{"compound": "(100)-oriented AuNaO2 surface", "space_group": "Cmcm", "system": "thickness t = 3.6 Å", "method": "LDA", "remark": "doubtful: it includes the strain energy of another functional's geometry", "surface energy [J/m²]": 0.3}
{"compound": "Al4Ni3Co", "space_group": "Cmmm", "system": "Zn_Al, 6.25% Zn-doped", "method": "HSE06", "remark": "doubtful", "net spin moment of the cell [μB]": 7.593}
{"compound": "NiSe2", "system": "Ni_Se (q = 0) in a sheet, 36-site supercell, μ_Se at the Se-rich limit", "method": "MACE-MPA-0 (machine-learned potential)", "formation energy [eV]": 1.9}
{"compound": "IrPtB4", "space_group": "Pmm2", "method": "HSE06", "calculated band gap [eV]": 0.0}